Within PBE0-D3(BJ)/SMD//B3LYP-D4, aqueous NH₃-assisted H₂O₂ oxidation of the Ge-H bond of Ge(SiH₃)₃-H, a cluster model for SiGe (3 extra explicit H2O, preassociated etchant at 1 mol/L, concerted oxidation) (remark: this method missed its lab check; the change with temperature is unreliable; B3LYP-D4 and ωB97M-V disagree, so the saddle may be misplaced; ωB97M-V's barriers for Ge and SiGe are far above those from measured etch rates) is found to have a log10 of the per-bond transition state theory rate in s⁻¹ at 80 °C with 1 M preformed etchant complex of -6.8.
Within r2SCAN, a Ge vacancy near the interface of GeO2 on Ge(001) (3.5 Å into the Ge from interface 1, at a site bonded to 4 Ge, Fermi level at the VBM of Ge, against Ge) (remark: one site in one model; not converged with the cell's size; not checked against measurements) is found to have a formation energy of the defect with charge q = +1 of 3.55 eV and a formation energy of the defect with charge q = -2 of 2.87 eV.
Within r2SCAN molecular dynamics, one impact of a neutral 15 eV Ar atom on bare W(110) plus 14.2 O/nm² (normal-incidence trajectory aimed 0.1 Å off the highest atom (O), 0.11 Å from O at height 1.2 Å above the top and 1.60 Å from top-level W, slab at 0 K, depths from the highest host atom, positive downward) (remark: one trajectory, not a mean) is found to have a potential energy change at 1.3 fs of -0.02 eV, a potential energy change at 8.9 fs of 0.10 eV, a potential energy change at 16.6 fs of 1.43 eV, a potential energy change at 26.3 fs of 6.85 eV, a potential energy change at 28.1 fs of 7.62 eV and a potential energy change at 67.9 fs of 5.87 eV.
An O atom (bonded to 2 In and 2 Zn; 3.90 Å from the defect) at interstitial H (charge -1; as a hydroxyl; nearest metals Zn at 2.3 Å, Zn at 2.5 Å, In at 2.6 Å, In at 2.6 Å and In at 2.8 Å) in In-Zn-O in the amorphous phase (In:Zn at. ratio 1:2) was studied in r2SCAN (remark: such values missed their lab check; a learned potential made the glass; it may ionize in a larger cell; metals trap two of the electrons, and in HSE06 such forms are almost never as stable as charge +1; includes a lasting rearrangement of the glass), where its oxygen-17 quadrupolar coupling C_Q equals 2.62 MHz and its quadrupolar asymmetry equals 0.49.
The complex formed by a N-for-O substitution and a Nb-for-Hf substitution in monoclinic HfO₂ (P2₁/c, no. 14) (charge -1, spin 1/2, on the O site with 4 Hf at a mean 2.20 Å, about C1 symmetry, nucleus: Nb with 6 O at 2.05 to 2.26 Å and 1 N at 2.12 Å, part of the defect and with the most spin) was studied in r2SCAN on HSE06 geometries (remark: transition-metal guests' couplings missed their lab check; the orbital term is left out, and may be large; in a test radical the isotropic part was over 25% off the all-electron value), where its dipolar ⁹³Nb hyperfine coupling T (A∥ = A_iso + 2T) equals -88.9 MHz.
Within harmonic transition-state theory on rev-vdW-DF2, the reaction Ru(Me-amd)2(CO)2* → Ru(Me-amd)2(CO)* + CO* on Al-terminated RuAl(100) precovered with 4.3 C2H5 per nm² (1.61 nm² cell, Me-amd: N,N'-dimethylacetamidinate) (remark: this method missed its lab check on clean surfaces' barriers; may be too fast, as any rise to the separated fragments isn't counted) is found to have a base-10 logarithm of the forward reaction rate constant in s⁻¹ at 200 °C of -11.6, a base-10 logarithm of the forward reaction rate constant in s⁻¹ at 300 °C of -8.2, a base-10 logarithm of the forward reaction rate constant in s⁻¹ at 400 °C of -5.8 and a log10 of the reactive sticking coefficient at 300 °C, neglecting site blocking by the layer of -20.7.
the gas-phase dissociative electron attachment e⁻ + Fe(iPr-amd)2 → Fe(iPr-amd)⁻ + iPr-amd (iPr-amd: N,N'-diisopropylacetamidinato) was studied in B2GP-PLYP-D3(BJ)//ωB97X-D3(BJ) (remark: not checked against measurements), where its thermochemical threshold at 0 K equals 4.18 eV.
Within r2SCAN molecular dynamics, one impact of a neutral 25 eV Kr atom on monolayer of MoS2 (incident along the normal, on a line that passes 1.44 Å from S at the top and 1.89 Å from S at the top, slab at 0 K, depths below the host's highest atom, negative above it) (remark: one trajectory, not a mean) is found to have a projectile kinetic energy at 1.3 fs of 25.03 eV, a projectile kinetic energy at 9.8 fs of 24.91 eV, a projectile kinetic energy at 18.5 fs of 24.02 eV, a projectile kinetic energy at 27.4 fs of 20.53 eV, a projectile kinetic energy at 37.6 fs of 12.89 eV and a projectile kinetic energy at 54.3 fs of 4.25 eV.
A Ga atom (bonded to 5 O at 1.82 to 1.99 Å) in a-In–Ga–Zn–O with cation ratio In:Ga:Zn = 1:4:1 (defect-free, melt-quenched sample 5) was studied in LAK on r2SCAN geometries (remark: such values missed their lab check; a learned potential made the glass; the sign means little, as η is near 1), where its C_Q(⁷¹Ga) equals -16.5 MHz.
Within r2SCAN on r2SCAN+rVV10 geometries, 2H-MoSe2 (P63/mmc) with F on 2.08% of the Se sites (6.7×10²⁰ cm⁻³) (bulk layered crystal, periodic array of neutral dopants, at the undoped r2SCAN+rVV10 lattice, site symmetry m, no spin-orbit coupling) (remark: not checked against measurements) is found to have a computed band gap E_g of the undoped host of 0.998 eV.
the splitting of adsorbed CH into adsorbed carbon and hydrogen atoms on the iridium (111) surface already carrying 3.9 nitrogen atoms per square nanometer (cell cross-section 1.03 nm^2) was studied in RPBE//rev-vdW-DF2, where its forward activation barrier from the adsorbed reactant equals 1.33 eV, its reverse activation energy relative to the separately adsorbed products equals 0.53 eV and its transition-state energy relative to that on the clean surface, both referenced to the gas phase equals 0.58 eV.
Within r2SCAN, Pb at the coincidence interface of Mo(001) with TiN(001) (substituting for Mo 1.8 Å from the interface plane, one solute atom per 0.79 nm², matched at 8:9 surface cells, rotated by 45°, TiN strained by -0.7% and -0.7%) (remark: not checked against measurements; an idealized interface, with no sites tried inside the TiN) is found to have a segregation energy from substitutional solution in bulk molybdenum (negative when the solute is bound) of -1.87 eV.
one Pb atom on free-standing monolayer 1H-TaS2 with O in place of one S of the upper face was studied in rev-vdW-DF2 (remark: the same calculation in r2SCAN+rVV10 missed its lab check), where its depth of the deepest binding site below the free-atom energy (positive if bound) equals 3.81 eV, its saddle-point energy for passing through, measured from the free-atom limit equals 1.29 eV, its energy relative to bulk Pb at its deepest site equals -0.66 eV, its saddle-point energy for Pb permeation through the sheet, relative to bulk Pb equals 4.44 eV, its energy at the most stable site relative to an adatom on the pristine sheet equals -0.02 eV and its saddle-point energy for permeation through the sheet, relative to an adatom on the pristine sheet equals 5.08 eV.
P trapped at a vacancy of Mo in MoSi2 (I4/mmm) was studied in RPBE on rescaled r2SCAN geometries (remark: not checked against measurements), where its log₁₀(N_vac/N_host) for a trapped P fraction of 0.5 at T = 100 °C equals -51.9, its log₁₀(N_vac/N_host) for a trapped P fraction of 0.5 at T = 400 °C equals -29.1 and its log₁₀(N_vac/N_host) for a trapped P fraction of 0.5 at T = 800 °C equals -18.6.
The complex formed by a Mg substitutional and a N substitutional in diamond (C) (charge 0, spin 1/2, about Cs symmetry, nucleus: N with 3 C at 1.48 Å and 1 Mg at 1.80 Å, part of the defect, 3.04 Å from the atom with the most spin) was studied in HSE06, where its isotropic part of the nitrogen-14 hyperfine tensor equals -1.56 MHz, its dipolar hyperfine coupling T of ¹⁴N (A∥ = A_iso + 2T) equals 0.16 MHz, its ¹⁴N quadrupole coupling constant e²qQ/h equals -7.11 MHz, its η_EFG equals 0.01 and its spin density integrated over the atom's Voronoi cell equals 0.000 electrons.
Within HSE06 on r2SCAN geometries, a Ga atom (with a share of the trapped electrons; neighbours O at 1.87, 1.90 and 1.91 Å; nearest metal Ga at 2.41 Å; 2.29 Å from the defect) at interstitial H (charge -1; as a hydroxyl; nearest metals Ga at 2.3 Å, Zn at 2.5 Å, Ga at 2.7 Å, Zn at 2.8 Å and Ga at 2.9 Å) in Ga-Zn-O in the amorphous phase (Ga:Zn at. ratio 2:1) (remark: such values missed their lab check; a learned potential made the glass; metals trap two of the electrons) is found to have a C_Q(⁷¹Ga) of -26.5 MHz and a quadrupolar asymmetry of 0.34.